1. IrPtAl2 in Pmmm: HSE06 hybrid DFT minimum optical phonon frequency ω_min at the Γ point (imaginary modes negative) 81.30 cm-1
2. W₄C₃ in I4/mmm: DFT (PBEsol) minimum optical phonon frequency ω_min at the Γ point (imaginary modes negative) 63.30 cm-1
3. Pt₂NiCuAl₂ in R3m: DFT (PBEsol) minimum optical phonon frequency ω_min at the Γ point (imaginary modes negative) 59.03 cm-1
4. ordered Sc₀.₆₂₅Ga₀.₃₇₅N in P4mm: DFT (PBEsol) minimum optical phonon frequency ω_min at the Γ point (imaginary modes negative) 23.13 cm-1
5. K₅CuSbAs in R3m: r2SCAN meta-GGA minimum optical phonon frequency ω_min at the Γ point (imaginary modes negative) 42.73 cm-1
6. NaO in P-62m: DFT (PBEsol) minimum optical phonon frequency ω_min at the Γ point (imaginary modes negative) 147.1 cm-1, average κL at 300 K 3.831 W m-1 K-1, κL (⊥ c, 300 K) 3.849 W m-1 K-1, κL along the c axis at 300 K 3.794 W m-1 K-1, κl,avg (300 K, no isotope scattering) 3.831 W m-1 K-1
7. KLiHgF6 in P312: PET-MAD-S 1.6 (machine-learned potential) minimum optical phonon frequency ω_min at the Γ point (imaginary modes negative) 88.52 cm-1
8. InAl₅Sb₆ in C222: r2SCAN meta-GGA minimum optical phonon frequency ω_min at the Γ point (imaginary modes negative) 53.89 cm-1, average κL at 300 K 22.80 W m-1 K-1, κl,avg (300 K, no isotope scattering) 23.17 W m-1 K-1
9. BaCo₂Ge₂ in I4/mmm: r2SCAN meta-GGA minimum optical phonon frequency ω_min at the Γ point (imaginary modes negative) 101.7 cm-1
10. Al₄N₃P in P3m1, at 9 gigapascals: r2SCAN meta-GGA minimum optical phonon frequency ω_min at the Γ point (imaginary modes negative) 104.8 cm-1
11. paramontroseite VO2 in Pnma, -2.4% biaxial strain in the (010) plane: DFT (PBEsol) minimum optical phonon frequency ω_min at the Γ point (imaginary modes negative) 30.15 cm-1
12. TiZn in P4/nmm: HISS minimum optical phonon frequency ω_min at the Γ point (imaginary modes negative) 159.1 cm-1
13. YRu₂B₂ in I4/mmm: r2SCAN meta-GGA minimum optical phonon frequency ω_min at the Γ point (imaginary modes negative) 101.7 cm-1
14. Li₃AuSe₂ in R3̄c: MACE-MPA-0 (machine-learned potential) minimum optical phonon frequency ω_min at the Γ point (imaginary modes negative) 49.74 cm-1
15. MgNbNi₂ in P4/mmm: AM05 minimum optical phonon frequency ω_min at the Γ point (imaginary modes negative) 153.0 cm-1
16. MoNi₂ in Immm, fixed MoPt₂ cell: r2SCAN meta-GGA minimum optical phonon frequency ω_min at the Γ point (imaginary modes negative) 91.90 cm-1